{"compound": "MnFeOS", "space_group": "R3m", "method": "WC", "magnetic moment per atom [μB per atom]": 1.8}